Computed values

* Ta₂RuPt (space group Cmmm, #65): WC DOS within ~0.4 eV of E_F 0.593 states/eV per atom
* TaNb3Ni8 (space group P3m1), +0.5% biaxial strain in the (10-10) plane: r2SCAN DOS within ~0.4 eV of E_F 1.285 states/eV per atom, energy relative to the unstrained structure 0.676 meV per atom, average in-plane normal stress (+ tensile, − compressive) 1.913 GPa
* TiHf₂NbO₈ (space group C222, #21): PBEsol DOS within ~0.4 eV of E_F 0.585 states/eV per atom, spin polarization near E_F 12.41 %, maximum local spin moment 0.123 μB
* HfTi2PdNi3P4 (space group Pm): rev-vdW-DF2 DOS within ~0.4 eV of E_F 0.387 states/eV per atom
* Zr₃Pt₄Ge₄ (space group Immm, #71), same cell size and shape as Zr₃Ni₄Ge₄: SOGGA DOS within ~0.4 eV of E_F 0.292 states/eV per atom
* MnPd (space group P4/mmm, #123), uniaxial strain ∥ [001]: +1.5%, transverse dimensions constant: optB86b-vdW DOS within ~0.4 eV of E_F 0.542 states/eV per atom, maximum local spin moment 3.676 μB, energy relative to the unstrained structure 2.020 meV per atom, uniaxial stress (+ tensile, − compressive) 3.155 GPa; vs experimental value: unstrained MnPd (CuAuI type, P4/mmm): ordered moment = 4.4 μB (for Mn, 298 K, neutron diffraction)
* TaRu₄Al₃ (space group Cmmm, #65): r2SCAN (remark: doubtful) DOS within ~0.4 eV of E_F 0.482 states/eV per atom
* RuInO₄ (space group P2₁/c, #14), +3% equibiaxial strain in (001): mBEEF (remark: doubtful: the average over energy may be far from the value at the Fermi level itself, and can even change the other way) DOS within ~0.4 eV of E_F 0.202 states/eV per atom